r2SCAN+U gives Ac₂Ni₂O₅ in Pmmm a mean atomic volume of 13.3 Å³ per atom.

r2SCAN predicts that PPtY in P-6m2 has a theoretical density of 9.16 g/cc, an energy relative to the most stable decomposition products of -87 meV/atom, a cohesive energy (E_coh) of 5.91 eV atom⁻¹ and a DOS at the Fermi level of 0.36 per eV per atom.

PBEsol gives TiNiAs in Pnma a mean atomic volume of 13.4 Å³ per atom.

HSE06 gives LaLuSe₃ in Cmcm a calculated band-gap energy of 1.18 eV.

In experiments on FeGaO3 (phase not stated), the density is 5.53 g/cm³ (Ga(2-x)Fe(x)O3 with x about 1, orthorhombic). r2SCAN+rVV10 predicts that LiNbO3-type FeGaO3 in R3c has a theoretical density of 5.89 g/cc, an energy relative to the most stable decomposition products of 36 meV/atom and a cohesive energy (E_coh) of 5.21 eV atom⁻¹.

r2SCAN+rVV10 gives Br₆CdCs₂Pd in Fm-3m a mean atomic volume of 31.2 Å³ per atom.

r2SCAN gives silver(II) sulphate in Ibam a maximum atomic magnetic moment μ_max of 0.39 μ_B, a magnetic polarization J of 0.00 T and an energy by which FM order is favored over the best competing order of -54 meV per magnetic atom.

r2SCAN predicts that Cl₅TiTl₂ in Cmmm has a maximum atomic magnetic moment μ_max of 0.77 μ_B, a magnetic polarization J of 0.05 T, an unsigned degree of spin polarisation at EF of 71 % and an energy by which FM order is favored over the best competing order of 0.0 meV per magnetic atom.

HSE06 gives ytterbium dibromide in Pnma a calculated band-gap energy of 3.27 eV.

r2SCAN gives F₆O₄S₃ in P1 a magnetization M of 0.00 μB/atom.

r2SCAN predicts that TaCuSi2 in P4/nmm has a K0 of 181 GPa.

r2SCAN+rVV10 predicts that AlKMgO₆W in P312 has a K0 of 68 GPa.

r2SCAN+rVV10 predicts that Cs₂S₆Ti in C2/c has a mean atomic volume of 28.4 Å³ per atom.

r2SCAN gives Cu2MnFeS4 in Pm a mean atomic volume of 18.5 Å³ per atom.

r2SCAN predicts that LiMn3CrTe5 in C2/m has a magnetization M of 0.80 μB/atom.

In experiments on Ag3Sb (phase not stated), the band gap is 0 eV (metallic, no gap). PBEsol predicts that Ag₃Sb in P6₃/mmc has a calculated band-gap energy of 0.00 eV.

r2SCAN+U gives manganese(III) arsenate in C2/c (element: Li) an average binding energy Eb of Li in the voids of the host lattice of 3.55 eV atom⁻¹, an average Li insertion potential vs. Li metal of 3.55 V, a volume increase of the Li-filled structure relative to the unfilled host of 11.2 %, an incorporated Li content x (atoms/f.u.) of 1 and an energy of the Li-filled structure relative to competing phases of -7 meV/atom.

PBE gives NiSb₂Zr₆ in P-62m a formation energy per atom of -0.59 eV atom⁻¹.

Experimentally, Cu2FeGeS4 (I-42m) has a density of 4.25 g/cm³ (tetragonal, experimental density). r2SCAN predicts that stannite-type Cu₂FeGeS₄ has a theoretical density of 4.33 g/cc, an energy relative to the most stable decomposition products of -7 meV/atom and a cohesive energy (E_coh) of 3.99 eV atom⁻¹.

HSE06 predicts that Co₂O₅V in C2/c has a calculated minimum direct energy gap of 2.62 eV and a theoretical density of 4.37 g/cc.

PBE predicts that NdCo2Ge2 in I4/mmm has a formation energy per atom of -0.58 eV atom⁻¹.

r2SCAN gives Li2Sr3FeN3 in Pmmm a formation energy per atom of -0.61 eV atom⁻¹.

r2SCAN predicts that CuFMnO₃ in Imma has a mean atomic volume of 9.5 Å³ per atom.

r2SCAN+rVV10 gives hexagonal perovskite barium nickel trioxide a theoretical density of 6.24 g/cc, an energy relative to the most stable decomposition products of -112 meV/atom and a cohesive energy (E_coh) of 5.16 eV atom⁻¹.